DFT results

[r2SCAN] a-GaZnO (Ga:Zn = 1:5), 78 O atoms, melt-quench model no. 5, without defects (remark: not checked against measurements; a learned potential made the glass): rms deviation of per-atom initial-state O 1s shifts from their mean = 0.33 eV, minimum initial-state ΔBE(O 1s) referenced to the average BE = -0.92 eV, initial-state E_B,max − ⟨E_B⟩ for the O 1s level of these atoms = 0.86 eV